Computed values

[r²SCAN+rVV10] Ru(0001) (clean surface), tris(tert-butoxy)(hydroxy)silane adsorbed on a full inhibitor layer of butanethiol (bound by BuSH → C4H9S* + ½ H2; 5.7 per nm²), in-plane cell area 1.57 nm²: nearest-neighbour distance from the molecule's O to inhibitor H = 2.38 Å, z(Si, precursor) − z(top heavy atom, undisturbed layer) = 2.7 Å, net Bader charge on the adsorbed molecule = 0.01 e